Calculated properties

Formula  Symmetry  Theory  Remark  Result
rhombohedral Ni₃CuAl₃  R3m  PET-OMat-S (machine-learned potential)  without LO-TO splitting  highest Γ-point phonon frequency 371 cm-1
hexagonal Ti₂In  P6₃/mmc  SevenNet-0 (machine-learned potential)  -  elastic constant C44 13.38 GPa; ν_H 0.416; polycrystalline longitudinal sound velocity 4.796 km/s; transverse wave speed c_T in a polycrystalline solid 1.823 km/s; Θ_D (elastic) 232.8 K